DFT results

BiPtS [P2_13, no. 198] was studied in SCAN, where its mean density of states in a window of roughly ±0.4 eV centred on E_F equals 0.428 states/eV per atom.
AgPd3Ca2 [R-3m, no. 166] was studied in PBEsol, where its calculated energy gap equals 0.00 eV.
Sn4Cu [Ccce, no. 68] was studied in optB88-vdW (remark: doubtful: it includes the strain energy of another functional's geometry), where its ΔH_f equals 0.04 eV per atom.
Pt2FeSb [I4/mmm, no. 139] (at the lattice parameters of FeRh2Sb) was studied in r2SCAN, where its mean density of states in a window of roughly ±0.2 eV centred on E_F equals 0.788 states/eV per atom, its average band velocity magnitude at E_F equals 3.414 10⁵ m/s, its spin polarisation near the Fermi level equals -16.25 % and its maximum site-projected spin moment equals 2.977 Bohr magnetons.
Within r2SCAN, Zr3Zn [Cmcm, no. 63] (at the lattice parameters of MgZr3) is found to have a mean density of states in a window of roughly ±0.2 eV centred on E_F of 1.297 states/eV per atom.
FeTiO3 [Amm2, no. 38] was studied in HSE06, where its net spin moment equals 0.80 μ_B/atom.
Zn2Cd3Te5 [R3m, no. 160] (ε = +3% along [11-20], all other strain components zero) was studied in r2SCAN (remark: without LO-TO splitting), where its highest phonon wavenumber at q = 0 (without LO–TO splitting) equals 180 cm-1.
Within MACE-MPA-0 (machine-learned potential), HfSeH2 [R3m, no. 160] is found to have a mean atomic volume of 11.9 Å³ per atom.
Within PET-OMAD-S (machine-learned potential), Hg2Cd2Se3Te [R3m, no. 160] is found to have a Voigt–Reuss–Hill shear modulus of 13.46 GPa, an isotropic Young's modulus in the Voigt–Reuss–Hill (VRH) scheme of 36.87 GPa, a C11 of 69.97 GPa, a C12 of 37.85 GPa, a C13 of 33.52 GPa and a C33 of 74.88 GPa.
Within PBEsol, AlKPH [P6_3mc, no. 186] is found to have a C33 of 52.93 GPa, a C44 of 25.44 GPa, a polycrystalline Poisson's ratio ν (Hill average) of 0.230, an aggregate compressional wave velocity V_P of 6.168 km/s, a polycrystalline transverse sound velocity of 3.652 km/s and a θ_D from the mean sound velocity of 444.7 K.
Within PBEsol, LaInAl3 [I4mm] (remark: without LO-TO splitting) is found to have a highest phonon wavenumber at q = 0 (without LO–TO splitting) of 333 cm-1.
Within MACE-MPA-0 (machine-learned potential), Pt6Ge2S [P-62m, no. 189] (remark: doubtful: it relaxed to a cell whose proportions differ from the given one's by over 8%) is found to have a lowest optical phonon frequency at Γ (imaginary shown as negative) of -46.15 cm-1.
Ga3AlPBiAs2 [Pm, no. 6] was studied in HSE06, where its calculated energy gap equals 0.43 eV.
SrCr2C2 [I4/mmm] (-1% biaxial strain in the (001) plane) was studied in r2SCAN, where its lowest optical phonon frequency at Γ (imaginary shown as negative) equals 75.39 cm-1.
Within r2SCAN, AgNaBeSiSe4 [I-4, no. 82] (ε = -2.4% along [110], all other strain components zero) is found to have a static relative permittivity of 8.6.
VZr5C2N4 [P-6m2, no. 187] was studied in PET-OMAD-S (machine-learned potential), where its Voigt–Reuss–Hill shear modulus equals 130.2 GPa, its isotropic Young's modulus in the Voigt–Reuss–Hill (VRH) scheme equals 329.4 GPa, its C11 equals 429.7 GPa, its C12 equals 142.4 GPa, its C13 equals 116.5 GPa and its C33 equals 490.9 GPa.